| formula | symmetry | case | theory | result | measured |
|---|---|---|---|---|---|
| CsZnInTe3 | C2/c | temperature: 300 | r²SCAN | c-axis lattice thermal conductivity at room temperature from the Boltzmann transport equation with r2SCAN 0.20 W/(m K) | - |
| cubic Fe2 N1 Si1 V3 | Fd-3m | - | r²SCAN | magnetic moment 0.00 μB per atom | - |
| orthorhombic Al1 Cr1 Ge1 | Fdd2 | - | r²SCAN | V/N 14.7 Å³/atom | - |
| monoclinic C1 Hf1 Zr1 | C2/m | - | r²SCAN | formation energy per atom -0.72 eV atom⁻¹ | - |
| trigonal N1 O1 Re3 | P-3m1 | - | r²SCAN | mass per unit volume 16.50 g/cm^3; E_hull (compound itself excluded from the hull) 66 meV/atom; E_coh 6.55 eV atom⁻¹; electronic DOS g(EF) 0.32 per eV per atom | - |
| Tl2Ti2O5 | C2/m | - | r²SCAN | mass per unit volume 6.66 g/cm^3; E_hull (compound itself excluded from the hull) 38 meV/atom; E_coh 5.53 eV atom⁻¹ | - |
| monoclinic Ba3 O2 Rb1 (001) surface | P21/m | - | r²SCAN | surface energy γ 0.11 J m-2 | - |
| rhombohedral C1 Sc2 Se1 | R-3m | - | r²SCAN | formation energy per atom -1.38 eV atom⁻¹ | - |
| AgIn2AsTe2 | I-4m2 | (001) surface | r²SCAN+rVV10 | VBM depth below vacuum 5.00 eV | - |
| orthorhombic Cs2 Cu2 Si1 Te4 | Ibam | - | HSE06 | calculated smallest direct band-gap energy Eg,dir 1.94 eV; bandgap calculated with spin–orbit coupling (SOC) 1.70 eV; mass per unit volume 5.14 g/cm^3; E_hull (compound itself excluded from the hull) 9 meV/atom | - |
| cubic In1 Li1 Pd1 Zr1 | F-43m | temperature: 300 | Boltzmann equation in r²SCAN | κl,avg (300 K, phonon BTE, r2SCAN) 9.94 W/(m K); r2SCAN BTE phonon thermal conductivity κph in the direction of poorest heat conduction at room temperature 9.94 W/(m K); lattice thermal conductivity anisotropy ratio κ_max/κ_min at room temperature (BTE, r2SCAN) 1.00; mean relative spectral width of the phonon modes at room temperature from Boltzmann transport theory at the r²SCAN level 0.43 %; fraction of the phonon thermal conductivity carried by interband tunneling at room temperature (r2SCAN BTE) 2.02 % | - |
| trigonal Nb2 Zr1 | P-3m1 | - | r²SCAN+rVV10 | magnetic moment 0.00 μB per atom | - |
| Bi12WMo3Te2O36 | P1 | - | r²SCAN | shear modulus 53 GPa; Young modulus 121 GPa | - |
| Li2MgB4 | R-3m | - | rev-vdW-DF2 | V/N 10.7 Å³/atom | - |
| orthorhombic Ga1 Se1 | Pnnm | - | r²SCANh | ion-clamped dielectric constant 7.10; frequency of the lowest Γ-point optical mode 54 cm⁻¹; highest Γ-point phonon frequency including LO–TO splitting 303 cm⁻¹ | Ga1 Se1 (phase not stated): electronic permittivity 7 (single crystal, optical dielectric constant) |
| orthorhombic Ga1 Ni1 Ta1 | Cmcm | - | r²SCAN | shear modulus 117 GPa; Young modulus 295 GPa | - |
| triclinic Ba1 Ge3 O9 Sr2 | P-1 | - | HSE06 | lattice thermal conductivity κa at room temperature (Boltzmann transport, HSE06 hybrid functional) 1.36 W/(m K); lattice thermal conductivity along the b axis at room temperature from the Boltzmann transport equation with HSE06 1.33 W/(m K); HSE06 κph(300 K) along the crystallographic c axis from the Peierls–Boltzmann equation 1.44 W/(m K); phonon mean free path at which the normalized cumulative κL reaches 0.5 (BTE with HSE06, T = 300 K) 17.3 nm; orientation-averaged phonon thermal conductivity at room temperature excluding phonon-isotope scattering (BTE with the HSE06 hybrid functional) 1.41 W/(m K); four-phonon scattering fraction for heat-carrying phonons at room temperature (BTE, HSE06) 10.8 % | - |
| triclinic Cs4 S5 Sc2 | P-1 | - | r²SCAN | calculated bandgap 2.67 eV | - |
| ZnNi9O10 | P-1 | - | HSE06 | phonon mean free path at which the normalized cumulative κL reaches 0.5 (BTE with HSE06, T = 300 K) 84.7 nm; four-phonon scattering fraction for heat-carrying phonons at room temperature (BTE, HSE06) 6.1 %; HSE06 gain in phonon thermal conductivity at room temperature on removing isotope scattering 2.4 % | - |
| Na2BaNb4O8 | P63/mmc | - | r²SCAN+rVV10 | magnetic moment 0.00 μB per atom | - |
| rhombohedral Ba1 Co3 Sb4 Ti2 V1 | R3m | - | r²SCAN | mass per unit volume 7.04 g/cm^3; E_hull (compound itself excluded from the hull) 74 meV/atom; E_coh 4.25 eV atom⁻¹; electronic DOS g(EF) 0.12 per eV per atom | - |
| KBa2FeGe2O8 | P-3m1 | - | r²SCAN+U | shear modulus 40 GPa; Young modulus 104 GPa | - |
| triclinic Ag3 Au1 Ga4 Te8 | P1 | temperature: 300 | r²SCAN+rVV10 | c-axis lattice thermal conductivity at room temperature from the Boltzmann transport equation with r2SCAN 0.47 W/(m K) | - |
| trigonal Ag1 Li15 Mg9 Pd11 Sn12 | P3m1 | - | r²SCAN+rVV10 | bulk modulus B0 80 GPa | - |
| orthorhombic Ca1 Cd1 Eu1 Sb2 | Cmc21 | - | r²SCAN+rVV10 | formation energy per atom -0.97 eV atom⁻¹ | - |
| monoclinic K1 Mo1 O6 V1 | Cm | - | DD-r²SCANH with spin-orbit coupling | calculated bandgap 4.91 eV | - |
| cubic Si1 Te2 | I-43m | - | r²SCAN | bulk modulus B0 12 GPa | - |
| Hf2TiNbN4 | P4/mmm | - | r²SCAN | formation energy per atom -1.69 eV atom⁻¹ | - |
| SrCuO3 | Pm-3m | (100) surface | r²SCAN | surface energy γ 0.54 J m-2 | - |
| Ca2PdV2O8 | P21/c | - | r²SCAN+rVV10 | magnetic moment 0.00 μB per atom | - |
| tetragonal ordered Sn0.1Ge0.4Si0.5 | I-4 | - | HSE06 | formation energy per atom 0.04 eV atom⁻¹ | - |
| arsenopyrite-type FeAsSe (010) surface | - | no spin | r²SCAN+rVV10 | surface energy γ 1.41 J m-2 | - |